Simulation summary

PET-OMat-S (machine-learned potential) gives InGaAlN3 [No. 156] (-1.5% biaxial strain in the (11-20) plane) a ΔE vs. the undeformed cell of 6.533 meV atom⁻¹ and an average in-plane stress (tensile positive) of -6.778 GPa. DFT (PBEsol) gives Ru2SnSeS2 [No. 7] (+3% uniaxial strain along [010]) a cell parameter a of 6.076 Å, a b lattice parameter of 6.202 Å, a lattice constant c of 6.059 Å, a density of 7.266 g/cm^3, a ⟨dNN⟩ of 2.365 Å and a shortest center-to-vertex distance in the S coordination polyhedron of 2.263 Å. DFT (PBEsol) gives ZrPd3Si3Ge [No. 6] a density of 7.636 g/cm^3, a ⟨dNN⟩ of 2.500 Å, a cell parameter a of 5.622 Å, a b lattice parameter of 3.888 Å, a lattice constant c of 5.769 Å and a lattice angle β of the conventional cell of 101.9 deg. DFT (PBE) gives TaNbO4 [No. 113] (+1.5% shear strain between [001] and [100]) a DOS within ~0.4 eV of EF of 0.457 states/eV per atom, a ΔE vs. the undeformed cell of 0.795 meV atom⁻¹ and a shear stress τ of 1.406 GPa. DFT (PBE) predicts that AgAl4 [I4/mmm] has a DOS within ~0.2 eV of EF of 0.326 states/eV per atom. r2SCAN meta-GGA predicts that BaTiGe [P4/nmm] (+0.8% biaxial strain in the (001) plane) has a cell parameter a of 4.338 Å, a lattice constant c of 10.53 Å, a density of 4.323 g/cm^3, a ⟨dNN⟩ of 2.906 Å, a shortest center-to-vertex distance in the Ti coordination polyhedron of 2.619 Å and a distance from Ti to its farthest first-shell neighbor of 2.619 Å. DFT-LDA predicts that Ge4SSeTe2 [No. 1] (remark: doubtful: it includes the strain energy of another functional's geometry) has a ΔE relative to the Pm ordered structure (33% unlike pairs) of 4.112 meV atom⁻¹. AM05 predicts that Pt4GeSi3 [No. 36] has a ΔHf of -0.69 eV atom⁻¹. PET-MAD-S 1.6 (machine-learned potential) gives Hf2InC MAX phase [P63/mmc] a ΔHf of -0.84 eV atom⁻¹. DFT (PBEsol) gives ZnIn2PbO6 [No. 187] a computed energy band gap of 0.00 eV. DFT (PBE) gives FePtNi2 [Pmm2] (+1.5% uniaxial strain along [100]) a magnetic moment per atom of 1.19 Bohr magnetons per atom. SCAN gives InGa3N4 [Pm] a directional harmonic mean hole mass ⟨1/mh*⟩⁻¹ of 0.373 m₀. DFT-LDA gives RbCuTiN2 [No. 115] (-3% uniaxial strain along [100]) a computed energy band gap of 0.71 eV. MACE-MPA-0 (machine-learned potential) predicts that CdMg3SeTe3 [Pmm2] has a lowest zone-center optical phonon frequency (negative if imaginary) of 37.14 cm-1. DFT (PBE) predicts that H4MnO2BrCl [No. 8] (+1.5% uniaxial strain along [010]) has a distance from O to its farthest first-shell neighbor of 0.996 Å. DFT (PBEsol) predicts that ZnGeN2 [No. 14] (-0.75% biaxial strain in the (001) plane) has a ΔE vs. the undeformed cell of 1.396 meV atom⁻¹ and an average in-plane stress (tensile positive) of -2.130 GPa.